Simulation summary

compound; symmetry; theory; remark; B/G ratio; v_l [km/s]; shear wave velocity [km/s]; mean acoustic wave velocity [km/s]; Debye temperature [K]; minimum lattice thermal conductivity κ_min [W/(m·K)]
intermetallic Ca2IrCuAl; Imm2; r2SCAN; metallic, and in good metals electrons carry most of the heat; 2.09; 4.52; 2.44; 2.72; 295; 0.69
CaRh2IrC; P4/mmm; r2SCAN; metallic, and in good metals electrons carry most of the heat; 2.28; 5.48; 2.88; 3.22; 396; 1.1
ordered SnSe0.5S1.5; Cm; r²SCAN+rVV10; -; 1.59; 3.64; 2.13; 2.37; 244; 0.53
RbHSO4 (rubidium hydrogen sulfate); P2_1/c; r2SCAN; -; 2.44; 3.24; 1.67; 1.87; 227; 0.61
Mg2Pt2Zn3; C2/m; r2SCAN; metallic, and in good metals electrons carry most of the heat; 3.12; 3.83; 1.81; 2.04; 239; 0.64
Y3PTe2; C2/m; r²SCAN+rVV10; metallic, and in good metals electrons carry most of the heat; 1.65; 4.80; 2.78; 3.09; 307; 0.64
intermetallic Ta2WRh; P4/mmm; r2SCAN; metallic, and in good metals electrons carry most of the heat; 3.02; 4.73; 2.27; 2.55; 299; 0.80
intermetallic Ba6RhPt; R-3; r2SCAN; -; 1.62; 2.30; 1.34; 1.49; 122; 0.21